Simulation summary

## trigonal ordered W₀.₅Mo₀.₅S₁.₂₅Te₀.₇₅ in P3m1
PBEsol+DMFT results
largest long-lived d-shell local moment in the paramagnetic state: 0.062 Bohr magnetons
maximum equal-time d-shell moment: 1.759 Bohr magnetons

## cubic PdAu₄Ag in F4̄3m
PBEsol+DMFT results
largest long-lived d-shell local moment in the paramagnetic state: 0.014 Bohr magnetons
maximum equal-time d-shell moment: 0.531 Bohr magnetons
quasiparticle mass enhancement 1/Z: 1.008

## monoclinic CoMoSe₄ in P2/c
PBEsol+DMFT results
largest long-lived d-shell local moment in the paramagnetic state: 0.129 Bohr magnetons
maximum equal-time d-shell moment: 1.784 Bohr magnetons
quasiparticle mass enhancement 1/Z: 1.162

## YMn2GeSi in I4mm
PBEsol+DMFT results
largest long-lived d-shell local moment in the paramagnetic state: 1.988 Bohr magnetons
maximum equal-time d-shell moment: 2.642 Bohr magnetons